Calculated properties

UKRb2Br8 in P2/m, No. 10 / r2SCAN+U / energy above hull 99 meV/atom / density 3.37 g/cm³